Compound  Symmetry  Method  Result
Sr2CoTaO6  Fm-3m  r2SCAN meta-GGA  ε_inf 5.60; min. optical phonon freq. 43 1/cm; highest zone-centre vibrational frequency including the LO shift 859 1/cm; greatest of the three principal refractive indices 2.37; max. principal BEC of Ta 7.78 e
Li3C2N3O  P3m1  HSE06 hybrid DFT  ε_inf 2.44; lowest optical phonon frequency at Γ -23 1/cm; highest zone-centre vibrational frequency including the LO shift 2384 1/cm
GaAgBr4  I41/a  r2SCAN meta-GGA  ε_inf 3.59
Na2CaSnTe4  I-42m  r2SCAN meta-GGA  ε_inf 7.42
BeAlF5  Cc  r2SCAN meta-GGA  ε_inf 1.89
KBr2Cl  C2/m  r2SCAN meta-GGA  ε_inf 4.31
HfNaRbF6  Pna21  r2SCAN meta-GGA  ε_inf 1.96; lowest optical phonon frequency at Γ 36 1/cm; highest zone-centre vibrational frequency including the LO shift 593 1/cm
ZrLu2H2O4  I4/mmm  r2SCAN meta-GGA  ε_inf 4.82; lowest optical phonon frequency at Γ 72 1/cm; highest zone-centre vibrational frequency including the LO shift 1194 1/cm
dilithium peroxide  Cmce  r2SCAN meta-GGA  ε_inf 2.61; min. optical phonon freq. -94 1/cm; highest zone-centre vibrational frequency including the LO shift 916 1/cm
lithium carbodiimide  I4/mmm  r2SCAN meta-GGA  ε_inf 2.63; lowest optical phonon frequency at Γ 290 1/cm; highest zone-centre vibrational frequency including the LO shift 2215 1/cm
Na2KBN2  I4/mmm  r2SCAN meta-GGA  ε_inf 3.01; min. optical phonon freq. 90 1/cm; highest zone-centre vibrational frequency including the LO shift 1766 1/cm; frequency of Na vibrating in phase with its periodic images 217 1/cm
Ti17O24S10  C2  r2SCAN meta-GGA  ε_inf 7.43; min. optical phonon freq. 24 1/cm; highest zone-centre vibrational frequency including the LO shift 1030 1/cm; max. principal BEC of Ti 8.98 e; greatest of the three principal refractive indices 3.04